Formula & Case & Functional & Remark & Distance from O to its nearest bonded Y neighbour [angstrom] & Longest O–Y bond [angstrom] & Surface–adsorbate O–Si bond length [angstrom] \\
\hline
hydroxylated cubic bixbyite Y$_2$O$_3$(111) (3.1 bridging OH/nm²) & surface O atom (bonded to 3 Y, and to Si of the adsorbate; level with the adsorbate-free surface's top heavy atom) beside the adsorbed product of the step O-H* + SiMe3(NMe2) → O-SiMe3* + HNMe2, coverage 0.52 per nm² & r²SCAN+rVV10 & the product may have lower forms & 2.39 & 2.94 & 1.63 \\